[r²SCAN] Fe1 Li1 Se2 (I-42d): maximum atomic magnetic moment μ_max = 3.50 μ_B, μ0M = 0.00 T, energy gain of the FM state over the most stable alternative spin configuration = -443 meV per magnetic atom
[r²SCAN] Fe8 In1 Zr3 (P-4m2): maximum atomic magnetic moment μ_max = 2.54 μ_B, μ0M = 1.00 T, absolute DOS spin polarization at EF = 7 %, energy gain of the FM state over the most stable alternative spin configuration = 80 meV per magnetic atom
[r2SCAN+rVV10] Cr1 Li1 S2 (I41/amd): maximum atomic magnetic moment μ_max = 2.73 μ_B, μ0M = 0.00 T, energy gain of the FM state over the most stable alternative spin configuration = -13 meV per magnetic atom [experiment: Cr1 Li1 S2 (P-3m1): ordered moment 2.26 μB (for Cr, powder neutron diffraction)]
[r2SCAN+U] Co1 Cu1 Li2 O4 (P2/m): maximum atomic magnetic moment μ_max = 1.00 μ_B, μ0M = 0.00 T, energy gain of the FM state over the most stable alternative spin configuration = -25 meV per magnetic atom
[r²SCAN] Lu3YOs2 (P4/mmm) (remark: the magnetic order is undecided): maximum atomic magnetic moment μ_max = 0.10 μ_B, μ0M = 0.02 T, absolute DOS spin polarization at EF = 3 %, energy gain of the FM state over the most stable alternative spin configuration = 2 meV per magnetic atom
[r²SCAN] MnFe4CoSi2 (Pmm2): maximum atomic magnetic moment μ_max = 2.85 μ_B, μ0M = 0.00 T, absolute DOS spin polarization at EF = 0.0 %, energy gain of the FM state over the most stable alternative spin configuration = -7.9 meV per magnetic atom
[r2SCAN+rVV10] cubic perovskite TlMnCl3: maximum atomic magnetic moment μ_max = 4.34 μ_B, μ0M = 0.00 T, energy gain of the FM state over the most stable alternative spin configuration = -83 meV per magnetic atom [experiment: TlMnCl3 (phase not stated): ordered moment 4.7 μB (for Mn, 77 K)]
[r²SCAN] Ba2 O4 Rh1 (I4/mmm) (remark: the magnetic order is undecided): maximum atomic magnetic moment μ_max = 0.59 μ_B, μ0M = 0.12 T, absolute DOS spin polarization at EF = 85 %, energy gain of the FM state over the most stable alternative spin configuration = 0.0 meV per magnetic atom
[r²SCAN] Ba1 H3 Rh1 (Pm-3m) (remark: the magnetic order is undecided): maximum atomic magnetic moment μ_max = 0.07 μ_B, μ0M = 0.03 T, absolute DOS spin polarization at EF = 3 %, energy gain of the FM state over the most stable alternative spin configuration = 1.4 meV per magnetic atom
[GGA-PBE] H1 Lu3 (R3m): maximum atomic magnetic moment μ_max = 0.25 μ_B, μ0M = 0.09 T, absolute DOS spin polarization at EF = 3 %, energy gain of the FM state over the most stable alternative spin configuration = 2 meV per magnetic atom
[r²SCAN] HfCoGe (Pnma): maximum atomic magnetic moment μ_max = 1.01 μ_B, μ0M = 0.24 T, absolute DOS spin polarization at EF = 18 %, energy gain of the FM state over the most stable alternative spin configuration = 9 meV per magnetic atom
[r2SCAN+rVV10] Br1 Mn1 S2 Sb1 (C2/m): maximum atomic magnetic moment μ_max = 4.38 μ_B, μ0M = 0.00 T, energy gain of the FM state over the most stable alternative spin configuration = -28 meV per magnetic atom
[r²SCAN] C2 Co1 U1 (Amm2): maximum atomic magnetic moment μ_max = 1.90 μ_B, μ0M = 0.00 T, absolute DOS spin polarization at EF = 0.0 %, energy gain of the FM state over the most stable alternative spin configuration = -45 meV per magnetic atom
[r²SCAN] CaCuGe (P63/mmc): maximum atomic magnetic moment μ_max = 0.07 μ_B, μ0M = 0.06 T, absolute DOS spin polarization at EF = 47 %, energy gain of the FM state over the most stable alternative spin configuration = 15 meV per magnetic atom
[GGA-PBEsol] CsFe2As2 (I4/mmm): maximum atomic magnetic moment μ_max = 1.00 μ_B, μ0M = 0.00 T, absolute DOS spin polarization at EF = 0.0 %, energy gain of the FM state over the most stable alternative spin configuration = -10 meV per magnetic atom
[r2SCAN+U] O4 Si1 W1 (C2/m): maximum atomic magnetic moment μ_max = 0.60 μ_B, μ0M = 0.00 T, energy gain of the FM state over the most stable alternative spin configuration = -215 meV per magnetic atom